Calculated properties

tetragonal Pb$_2$SSe (No. 123) (+3% strain along the [001] axis, no transverse cell relaxation) was studied in DFT (PBEsol), where its energy relative to the unstrained structure equals 9.200 meV atom⁻¹ and its uniaxial tensile stress (negative in compression) equals 3.522 GPa.
Within DFT (PBE), tetragonal zirconium silicon sulfide (No. 129) ((001)-plane biaxial strain: +1.2%) is found to have an energy relative to the unstrained structure of 4.170 meV atom⁻¹ and a mean biaxial stress (tension positive) of 3.236 GPa.
Within GFN1-xTB (tight binding), AlInGa4P4As2 (Cm) (+1% biaxial strain in the (100) plane) is found to have an energy relative to the unstrained structure of 1.983 meV atom⁻¹ and a mean biaxial stress (tension positive) of 1.369 GPa.
Within MACE-MPA-0 (machine-learned potential), orthorhombic In$_4$Al$_2$N$_3$As$_3$ (No. 25) ((001)-plane biaxial strain: -2%) (remark: doubtful: it relaxed to a cell whose proportions differ from the given one's by over 8%) is found to have an energy relative to the unstrained structure of 2.627 meV atom⁻¹ and a mean biaxial stress (tension positive) of -1.125 GPa.
Within PET-OMat-S (machine-learned potential), TiTaWCo9 (P3m1) (+2.4% uniaxial strain along [0001], other dimensions held) is found to have an energy relative to the unstrained structure of 8.887 meV atom⁻¹ and a uniaxial tensile stress (negative in compression) of 9.656 GPa.
Within MACE-MPA-0 (machine-learned potential), monoclinic BST50 (No. 6) ((100)-plane biaxial strain: +1.6%) is found to have an energy relative to the unstrained structure of 3.443 meV atom⁻¹ and a mean biaxial stress (tension positive) of 2.105 GPa.
A sheet of CdGeI6 (+1.6% biaxial strain in its plane) was studied in DFT (PBE), where its energy relative to the unstrained structure equals 1.232 meV atom⁻¹ and its avg. in-plane σ$_{2D}$ (tension > 0) equals 0.289 N/m.
Within PET-OMat-S (machine-learned potential), monoclinic silicon (No. 12) ((001)-plane biaxial strain: +1.6%) is found to have an energy relative to the unstrained structure of 5.081 meV atom⁻¹ and a mean biaxial stress (tension positive) of 2.338 GPa.
tetragonal Fe$_5$Co$_4$Pd (No. 83) (ε_[110] = -0.8%, uniaxial) was studied in PET-OMat-S (machine-learned potential), where its energy relative to the unstrained structure equals 0.165 meV atom⁻¹ and its uniaxial tensile stress (negative in compression) equals -0.523 GPa.
wurtzite ZnSe (P63mc) (+2% biaxial strain in the (0001) plane, other dimensions held) was studied in DFT (r2SCAN) (remark: doubtful: it includes the strain energy of another functional's geometry), where its energy relative to the unstrained structure equals 1.294 meV atom⁻¹.
Within PET-OMat-S (machine-learned potential), rhombohedral CoPd (No. 166) (ε_[0001] = +1%, uniaxial) is found to have an energy relative to the unstrained structure of 1.104 meV atom⁻¹ and a uniaxial tensile stress (negative in compression) of 2.607 GPa.
wurtzite SiGe (No. 186) (ε_[1$\bar{1}$00] = +1%, uniaxial) was studied in DFT (PBE), where its energy relative to the unstrained structure equals 0.989 meV atom⁻¹ and its uniaxial tensile stress (negative in compression) equals 1.443 GPa.
Within DFT (PBEsol), trigonal Sn$_3$S$_2$Se (No. 164) (ε_[11$\bar{2}$0] = +1%, uniaxial) is found to have an energy relative to the unstrained structure of 0.450 meV atom⁻¹ and a uniaxial tensile stress (negative in compression) of 0.605 GPa.
gallium antimonide ((110)-plane biaxial strain: +0.8%) was studied in MACE-MPA-0+D3(BJ) (machine-learned potential), where its energy relative to the unstrained structure equals 1.215 meV atom⁻¹ and its mean biaxial stress (tension positive) equals 0.843 GPa.
Within PET-OMat-S (machine-learned potential), CuAu-I-type PtMn ([100]–[001] shear strain: +3%) is found to have an energy relative to the unstrained structure of 3.795 meV atom⁻¹ and a shearing stress (τ) of 2.686 GPa.
orthorhombic dicesium trisulfide (No. 36) ((010)-plane biaxial strain: -1%) was studied in DFT (PBEsol), where its energy relative to the unstrained structure equals 0.565 meV atom⁻¹ and its mean biaxial stress (tension positive) equals -0.175 GPa.
monoclinic NiAuSn$_6$Bi$_2$ (No. 5) ((010)-plane biaxial strain: -2.25%) was studied in DFT (PBEsol) (remark: doubtful), where its energy relative to the unstrained structure equals 9.675 meV atom⁻¹.
rock-salt indium nitride (ε_[001] = +0.75%, uniaxial) was studied in DFT (LDA), where its energy relative to the unstrained structure equals 0.440 meV atom⁻¹ and its uniaxial tensile stress (negative in compression) equals 1.629 GPa.
orthorhombic PtPdSi$_2$ (No. 31) (+1% strain along the [100] axis, no transverse cell relaxation) was studied in MACE-MPA-0 (machine-learned potential), where its energy relative to the unstrained structure equals 0.857 meV atom⁻¹ and its uniaxial tensile stress (negative in compression) equals 1.823 GPa.
Within MACE-MPA-0 (machine-learned potential), orthorhombic SrSnS$_3$ (No. 62) (ε_[100] = +4.5%, uniaxial) is found to have an energy relative to the unstrained structure of 3.903 meV atom⁻¹ and a uniaxial tensile stress (negative in compression) of 1.359 GPa.
Within PET-MAD-S 1.6 (machine-learned potential), orthorhombic Ta$_2$VC$_3$ (No. 71) ((100)-plane biaxial strain: -2.4%) is found to have an energy relative to the unstrained structure of 20.57 meV atom⁻¹ and a mean biaxial stress (tension positive) of -13.79 GPa.
Within WC, trigonal magnesium germanium nitride (No. 156) (ε_[0001] = +1.6%, uniaxial) (remark: doubtful: it includes the strain energy of another functional's geometry) is found to have an energy relative to the unstrained structure of 4.777 meV atom⁻¹.
Within MACE-MPA-0 (machine-learned potential), WC-type niobium nitride (No. 187) ((0001)-plane biaxial strain: -1.5%) is found to have an energy relative to the unstrained structure of 12.22 meV atom⁻¹ and a mean biaxial stress (tension positive) of -12.26 GPa.
GaAlAsSb (Pmm2) (-0.75% uniaxial strain along [100]) was studied in DFT (PBEsol), where its energy relative to the unstrained structure equals 0.430 meV atom⁻¹ and its uniaxial tensile stress (negative in compression) equals -0.692 GPa.